First-principles data

| Compound | Symmetry | Case | experiment | Theory | Remark | Result |
|---|---|---|---|---|---|---|
| rhombohedral RbBrCl2 | R-3m | -1% biaxial strain in the (0001) plane | - | DFT-PBEsol | - | mean atomic volume 28.9 Å³ per atom |
| orthorhombic BaIr2Sn5 | Immm | - | - | BEEF-vdW | - | calculated band-gap energy 0.00 eV |
| rhombohedral Pb4SnSe3Te2 | R-3m | - | - | optB88-vdW | doubtful: it includes the strain energy of another functional's geometry | formation energy from the elements -0.51 eV atom⁻¹ |
| trigonal CrW3C2N2 | P3m1 | - | - | DFT-r2SCAN | - | formation energy from the elements -0.19 eV atom⁻¹ |
| tetragonal IrCoAl2 | P4/mmm | +1% biaxial strain in the (001) plane | - | DFT-r2SCAN | - | relative change in the (001) interplanar spacing -0.684 % |
| trigonal La2Y3LuO9 | P3m1 | - | - | DFT-r2SCAN | - | mean atomic volume 14.4 Å³ per atom |
| orthorhombic NiAu2Cu5 | Pmmm | - | - | DFT-r2SCAN | - | DOS within ~0.2 eV of E_F 0.345 states/eV per atom |
| monoclinic C6H12 | P21/c | at 1 GPa | - | rVV10 | - | average electron effective mass 1.63 m_e |
| hexagonal V3Nb3Ge2Si | P-62m | at 20 GPa | - | DFT-PBEsol | - | unit-cell parameter a 6.607 Å; unit cell dimension c 3.248 Å; calculated density 8.181 g/cm³; nearest-neighbor distance averaged over all atoms 2.460 Å; smallest first-neighbour distance of vanadium 2.340 Å; maximum distance from V to its first-shell neighbors 2.918 Å |
| tetragonal LaSiBi2 | P4/mmm | - | - | MS-PBEl | - | formation energy from the elements -0.33 eV atom⁻¹ |
| monoclinic Mg2Hg2BeZn3S8 | Pm | - | - | PET-OMAD-S (machine-learned potential) | - | compression modulus 65 GPa |
| rhombohedral Mo2CoPtAl8 | R3 | - | - | PET-OMat-S (machine-learned potential) | - | mean atomic volume 14.9 Å³ per atom |
| rhombohedral Rh4CuAl3 | R-3m | +1% uniaxial strain along [1-100], other dimensions held | - | PET-MAD-S 1.6 (machine-learned potential) | - | E_strained − E_unstrained 1.344 meV/atom; uniaxial stress (tension positive) 3.208 GPa |
| tetragonal Zn4O3S | I-42m | +1.6% uniaxial strain along [110] | - | TASK | - | average electron effective mass 0.23 m_e |
| orthorhombic TaZr2TiN2 | Amm2 | - | - | mBEEF | - | DOS within ~0.2 eV of E_F 0.429 states/eV per atom |
| tetragonal Rb2Ga2PbSn | P4mm | - | - | MACE-MPA-0 (machine-learned potential) | - | mean atomic volume 34.8 Å³ per atom |
| monoclinic K2LaYO4 | P2/m | - | - | revTPSS | - | formation energy from the elements -2.71 eV atom⁻¹ |
| monoclinic Ti4Ni4GeSi3 | Pm | +0.5% uniaxial strain along [100] | - | PET-OMat-S (machine-learned potential) | - | E_strained − E_unstrained 0.181 meV/atom; uniaxial stress (tension positive) 0.865 GPa |
| rhombohedral RbBrF6 | R-3m | on the lattice of CsBrF6 | - | HSE06+BSE | - | E_B of the lowest-lying direct exciton 3.052 eV; E_X (lowest bright state) 2.856 eV |
| rhombohedral MnFeCo4Ga2 | R3m | +2.4% biaxial strain in the (11-20) plane | - | DFT-r2SCAN | - | DOS within ~0.4 eV of E_F 0.675 states/eV per atom; near-E_F spin polarization -27.20 %; largest local spin magnetic moment μ_spin 3.289 μ_B; E_strained − E_unstrained 14.98 meV/atom; average in-plane stress (tensile positive) 8.152 GPa |
| tetragonal Fe3CoNi12 | P4/mmm | - | - | r²SCAN+rVV10 | - | formation energy from the elements -0.09 eV atom⁻¹ |
| tetragonal CoNi2Ga | P4/mmm | -1% biaxial strain in the (001) plane | - | DFT-r2SCAN | - | relative change in the (001) interplanar spacing 1.281 % |
| rhombohedral NbS2 | R-3m | +4.5% uniaxial strain along [1-100], other dimensions held | unstrained NbS2 (2H, P63/mmc): band gap = 0 eV (a metal, no gap) | r²SCAN+D3(BJ) | - | calculated band-gap energy 0.00 eV |
| rhombohedral CoHfF6 | R-3 | - | - | OFR2 | doubtful: the cell isn't fully relaxed | DOS within ~0.2 eV of E_F 0.692 states/eV per atom; near-E_F spin polarization -100 %; largest local spin magnetic moment μ_spin 2.712 μ_B |